Calculated properties

The neutral palladium vacancy in Co3 Pd1 (P4/mmm) (32-atom cell) was studied in HISS (remark: doubtful: the cells may be in different spin or electronic states, so their differences needn't come from the stated change), where its total spin magnetic moment of the cell equals 50.06 μ_B and its largest local magnetic moment (spin contribution) equals 2.232 μ_B.
The neutral potassium vacancy (next to 4 Au and 2 I) in Au1 I4 K5 (I4/mmm) (30-atom cell) was studied in PBEsol (remark: doubtful), where its total spin magnetic moment of the cell equals 0.332 μ_B and its largest local magnetic moment (spin contribution) equals 0.053 μ_B.
O substituting for F (next to 1 Zn) in Fr2ZnF4 (I4/mmm) (1 in 20) was studied in GAM, where its total spin magnetic moment of the cell equals 1 μ_B and its largest local magnetic moment (spin contribution) equals 0.753 μ_B.
Within PBEsol, tantalum substituting for hafnium in Ag2 Cs1 Hf1 Rb1 Se4 (P2) (1 in 4) (remark: doubtful) is found to have a total spin magnetic moment of the cell of 0.500 μ_B and a largest local magnetic moment (spin contribution) of 0.213 μ_B.